Computed values

Ca4MgAg3 in P4/mmm, Au substituting for Ag (site 2 of 3), 1 in 12; vdW-DF2; density of states within about 0.4 eV of the Fermi level: 0.752 states/eV per atom
tetragonal Ir2 Pt1(100) surface in I4/mmm, #139, film 5.5 angstroms in thickness; hybrid DFT (HSE06) (remark: doubtful: it includes the strain energy of another functional's geometry); surface energy: 2.84 J/m2
tetragonal Fe1 H4 Rb2 in I4/mmm, #139; PBEsol+SOC; density of states within about 0.4 eV of the Fermi level: 0.766 states/eV per atom; largest spin moment on one atom: 2.021 μB; largest orbital moment on one atom, in size: 0.204 μB
orthorhombic Se2 Te1 Y2 in Immm, #71, substitutional iodine on the tellurium site, sublattice concentration 1/7; SevenNet-0+D3(BJ) (machine-learned potential); substitution energy: -0.63 eV
ZrGaSe in P4/nmm, (100) surface, 5.5 Å film; DFT (LDA); work function: 4.31 eV
hexagonal Mo3 S6 Se2 V1 in P-6m2, #187, substitutional antimony on the sulfur site (site 2 of 3), sublattice concentration 1/18; optPBE-vdW (remark: doubtful: it includes the strain energy of another functional's geometry); substitution energy: 2.44 eV
hexagonal C2 Ti3 V1 in P6_3/mmc, #194; PBEsol+DMFT; largest lasting moment of a d shell in the paramagnet: 1.096 μB; largest instantaneous moment of a d shell: 2.333 μB
rhombohedral Au1 N1 Sr2(11-20) surface in R-3m, #166, film 5.7 angstroms in thickness; PET-OMAD-S (machine-learned potential); surface energy: 0.78 J/m2
tetragonal K1 Mg4 Sb3 in P4/mmm, #123, neutral antimony monovacancy (8-fold site), calculated in a cell of 32 atoms; DFT (r2SCAN) (remark: doubtful: the moment doesn't fit the electron count, so bands are partly filled on this k-mesh); net spin moment of the cell: 0.500 μB; largest spin moment on one atom: 0.020 μB
tetragonal Au2 In1 Sb1(110) surface in P4/mmm, #123, film 11.2 angstroms in thickness; hybrid DFT (HSE06); density of states within about 0.2 eV of the Fermi level: 0.345 states/eV per atom
tetragonal La5 N1 S4 in I4/mmm, #139; PET-OMat-S (machine-learned potential); volume: 24.2 Å³/atom
trigonal C2 N1 Ta1 Ti2 in P-3m1, #164, neutral carbon monovacancy, 24-atom simulation cell, with respect to the elemental phases; OFR2 (remark: doubtful: it includes the strain energy of another functional's geometry); defect formation energy: 1.25 eV
trigonal Al1 Ga1 In4 N6 in P3, #143; DFT-PBEsol; calculated widest gap near the Fermi level: 0.426 eV; calculated gap between filled and empty levels: 0.426 eV
tetragonal Ga1 Ni1 V1 in I4mm, #107; DFT-PBEsol; bulk modulus: 188 GPa
triclinic Ca1 S4 Sb2 in P1, #1, neutral sulfur monovacancy (site 5 of 8), calculated in a cell of 28 atoms; hybrid DFT (HSE06); calculated widest gap near the Fermi level: 1.849 eV; calculated gap between filled and empty levels: 1.849 eV
rhombohedral Co2 Ir1 Pt1 in R-3m, #166; PET-OMat-S (machine-learned potential); shear modulus (Hill average): 116.0 GPa; Young's modulus (Hill average): 287.7 GPa; elastic constant C11: 393.1 GPa; elastic constant C12: 113.0 GPa; elastic constant C13: 78.65 GPa; elastic constant C33: 343.1 GPa
Ta4PtNi in P4/mcc, (101) surface, 7.8 Å film; DFT (r2SCAN); surface energy: 2.76 J/m2
monoclinic Pb6 S5 Se1 in C2/m, #12; hybrid DFT (HSE06); lattice constant a: 7.348 Å; lattice constant b: 12.73 Å; lattice constant c: 7.352 Å; density: 7.591 g/cm³; mean distance to the nearest neighbour: 2.975 Å; mean distance from Se to its 6 nearest neighbours: 3.050 Å
hexagonal Al1 B2 in P6/mmm, #191, substitutional silicon on the aluminum site, sublattice concentration 1/8; DFT-PBEsol; density of states within about 0.4 eV of the Fermi level: 0.129 states/eV per atom
CrCoP in Pnma, (010) surface, 7.0 Å film; HLE17; density of states within about 0.2 eV of the Fermi level: 0.523 states/eV per atom; spin polarisation near the Fermi level: -8.34 %; largest spin moment on one atom: 3.872 μB
tetragonal Au1 Ga2 La1 Pt1(110) surface in P4/nmm, #129, film 4.4 angstroms in thickness; DFT (r2SCAN); surface energy: 1.09 J/m2
monoclinic Al3 Ga4 In1 Sb8 in Cm, #8, substitutional selenium on the antimony site (site 2 of 8), sublattice concentration 1/24; DFT (r2SCAN) (remark: doubtful); substitution energy: -0.39 eV
cubic Ni4 Sc1 Zn1 in F-43m, #216, neutral nickel monovacancy, 24-atom simulation cell, with respect to the elemental phases; hybrid DFT (HSE06) (remark: doubtful: it includes the strain energy of another functional's geometry); defect formation energy: 1.41 eV
FrSnTe3 in P-1, Bi substituting for Sn, 1 in 6; optPBE-vdW (remark: doubtful: it includes the strain energy of another functional's geometry); substitution energy: 0.63 eV